Calculations on C14H12N4O3S [P2_1] with r²SCAN+rVV10 yield a theoretical band gap Eg of 2.09 eV.